## NbVO$_{5}$ (Cm), (010) facet, 5.6 Å slab
MACE-MPA-0 (machine-learned potential) results
specific surface energy: 0.42 J/m²